We ran HSE06 on ordered LiLuPdSi0.5Ge0.5 (P3m1) (superlattice period 3 + 3) and found that its computed bandgap is 0.60 eV.
When Sn2Hf (Cmcm) is calculated with rMS-RPBEl, the computed bandgap is 0.00 eV.
When CuRb2P (Cmcm) is calculated with M08-HX, the computed bandgap is 3.35 eV.
When HfTiPd6 (P4/mmm) (1 + 1 superlattice) is calculated with r2SCAN, the computed bandgap is 0.00 eV.